Simulation summary

compound, symmetry, case, functional, remark, result
LuScCl4Br2, "C2, monoclinic", -, HSE06+BSE, doubtful, exciton binding energy (lowest direct state) 1.488 eV; lowest bright exciton energy 3.777 eV; 589 nm refractive index with excitonic contributions included 2.045
MgHg2ZnSe4, "I-42m, tetragonal", -, r²SCAN, -, Debye characteristic temperature from elastic data 186.3 K
Hf5Sb3, "Fmmm, orthorhombic", "neutral hafnium vacancy defect (Vac_Hf) (4-fold site), 32-atom cell", r²SCAN, -, average outward displacement of the defect's nearest neighbors -0.175 angstrom; maximum displacement of a host atom from its unrelaxed position 0.181 angstrom
RhClI2, -, 2D sheet, HSE12s, -, theoretical widest band gap in the vicinity of the Fermi level 2.597 eV; theoretical HOMO-LUMO energy gap ΔEHL 2.597 eV
Mg2Sc2Ag3(0001), "R-3m, rhombohedral", 7.1 Å film, GGA-PBEsol, -, average DOS within approximately ±0.2 eV of the Fermi level 0.719 states/eV per atom
CdS, "R3m, rhombohedral", "neutral interstitial hydrogen (H_i), 24-atom cell", GGA-PBEsol, "doubtful: the moment doesn't fit the electron count, so bands are partly filled on this k-mesh", net μ_spin per cell 0.630 μ_B; maximum atom-resolved spin moment 0.086 μ_B
InSb2Se, "R3m, rhombohedral", -, HSEsol, -, average DOS within approximately ±0.2 eV of the Fermi level 0.343 states/eV per atom; mean Fermi speed 6.541 10⁵ m/s
InBi3Te4, I4/mmm, "(100) surface, 9.6 Å film", r²SCAN+D4, -, specific surface energy 0.3 J m⁻²
B1 InSe, -, "beryllium-for-indium substitution (Be_In), 1 in 16", SevenNet-l3i5 (machine-learned potential), -, substitution energy E_sub 0.1 eV
Cd2Zn2Se3Te, "C2, monoclinic", "gallium-for-zinc substitution (Ga_Zn), 12.5% Ga", HSE, -, theoretical widest band gap in the vicinity of the Fermi level 1.402 eV; theoretical HOMO-LUMO energy gap ΔEHL 0.000 eV
Ca6Pd5Ag(010), "Cmmm, orthorhombic", 14.9 Å film, HSE, -, workfunction 2.9 eV
NbRuSi, "P-62m, hexagonal", -, r²SCAN, -, a-axis lattice constant 6.371 angstrom; c-axis length 3.764 angstrom; density ρ 8.362 g/cc; mean nearest-neighbour distance 2.524 angstrom; mean Ru–neighbor distance (12 nearest neighbors) 2.742 angstrom